DFT results

| Compound | Symmetry | System | Theory | Remark | Result |
|---|---|---|---|---|---|
| stepped Ni(100) surface with a single Ru adatom at a close-packed step | - | - | RPBE | the same calculation in r2SCAN+rVV10 missed its lab check on metal adatoms; one such structure, met by chance | adsorption energy of the atom from vacuum, after it has incorporated into or reconstructed the surface -5.022 eV |
| β-Ga2O3 | C2/m | Zr on Ga's site next to a vacancy of Ga, on the Ga site with 4 O neighbours at a mean 1.84 Å and the Ga site with 4 O neighbours at a mean 1.84 Å, net spin 2 μB at charge 0 and 1 μB at charge -1 | DD-r²SCAN | it has rearranged away from the named sites; one charge is never the lowest (negative U); the host also self-traps holes; from an extrapolated curve; such barriers missed their lab check, and real ones can be far lower | classical thermal barrier for hole capture from the 1D configuration-coordinate model, starting charge state -1 0.40 eV |
| reconstructed F-terminated a-SiO<sub>2</sub> surface | - | one impact of a neutral 50 eV Ar atom, incident along the normal, aimed at a point 0.1 Å from the highest Si atom, on a line that passes 0.89 Å from F 0.8 Å above the top and 0.10 Å from Si 0.4 Å below the top, slab at 0 K | RPBE on r²SCAN geometries | not checked against measurements; one trajectory, not a mean; a learned potential made the glass | net energy change of the relaxed slab plus any departed species at rest, relative to the pristine slab and the free projectile 6.63 eV |
| gas-phase dissociation V(OH)(OEt)3 → V(OH)(OEt)2 + OEt | - | - | r²SCAN-D4//ωB97X-D3(BJ) | not checked against measurements; a structure keeps a stray imaginary mode | bond dissociation energy at 0 K 3.66 eV |
| CH_Se substitutional complex in monolayer 1T-SnSe<sub>2</sub> without substrate | - | - | dielectric-dependent range-separated hybrid r²SCAN | one charge is never the lowest in HSE06 (negative U); such values missed their lab check | trap level E<sub>t</sub> − E<sub>v</sub> (1+/0) 1.37 eV; trap depth E<sub>c</sub> − E<sub>t</sub> (1+/0) 0.99 eV; (+1/0) transition level referenced to vacuum -5.68 eV; trap level E<sub>t</sub> − E<sub>v</sub> (0/1-) 0.93 eV; trap depth E<sub>c</sub> − E<sub>t</sub> (0/1-) 1.43 eV; (0/-1) transition level referenced to vacuum -6.11 eV |
| rutile SnO2 | P42/mnm | Ni on Sn's site, net spin 0 μB at charge 0 and 1 μB at charge -1, in a metastable form at charge -1 | DD-r²SCAN | a lower electronic state was found; such values missed their lab check | photon energy of vertical emission on electron capture at charge 0, if radiative 1.47 eV; vertical photoionization energy for electron emission from charge state -1 3.41 eV; vertical transition energy for radiative hole capture, initial charge state -1 0.57 eV; Franck-Condon photoionization energy for hole release from charge 0 2.52 eV |
| loss of one I atom from adsorbed AlClI<sub>3</sub> to the surface, forming AlClI<sub>2</sub>* and I*, on Al-terminated NiAl(100) | - | - | rev-vdW-DF2 | this method missed its lab check; an adsorbate has partly split | energy barrier for the surface reaction from the adsorbed initial state 0.03 eV |
| aqueous [Zr(C4H5NO4)(OH)2(H2O)2] | - | pentagonal bipyramidal, singlet, ligand bound by 1 amine N and 2 carboxyl O; ligand, in any protonation state: iminodiacetate | B3LYP-D4/C-PCM with no outer waters | - | d<sub>min</sub>(Zr–O_carboxyl) 2.178 Å; Zr–O(ligand carboxyl) bond length (max.) 2.197 Å; zirconium–amine nitrogen bond length 2.399 Å; shortest bond distance r(Zr–OH) 1.980 Å; longest Zr–OH bond 2.040 Å; length of the shortest Zr–OH₂ bond 2.315 Å |